Computed values

We ran r2SCAN molecular dynamics on the recoil ejection of SiCl from the surface of Cl-modified (100) Si (2×1 reconstruction, starting termination of one H per dimer atom, 6.8 Cl-for-H substitutions per nm²) (COM kick to SiCl along the outward normal, E_recoil = 9.526 eV, 3 Si-Si bonds to slab, group's Si at depth 1.94 Å from topmost atom, A_cell = 1.18 nm², T = 0 K, one run) and found that its largest displacement in the slab (as the SiCl comes clear) is 1.08 Å. We ran r2SCAN molecular dynamics on the recoil ejection of NH from the surface of β-Si3N4(0001) covered with NH2 (6.0 nm⁻²) and NH (6.0 nm⁻²) (recoil: 11.26 eV to whole NH, direction: outward normal, N-Si bonds to surface: 2, depth of group's N below highest atom: 2.35 Å, cell: 1.50 nm², temperature: 0 K, one trajectory) and found that its largest displacement in the slab (as the NH comes clear) is 1.33 Å.